compound, space group, case, method, "bond distance r_Zn–O (bond with the largest elongation, ε_tensile = 12.5%) [Å]", "bond distance r_Zn–O (bond with the largest elongation, ε_tensile = 13.8%) [Å]", "bond distance r_Zn–O (bond with the largest elongation, ε_tensile = 14.5%) [Å]", "bond distance r_Zn–O (bond with the largest elongation, ε_tensile = 15%) [Å]"
zinc oxide, No. 186, "wurtzite structure, in tension along [10-10], other stresses relaxed", r2SCAN meta-GGA, 2.021, 2.027, 2.031, 2.033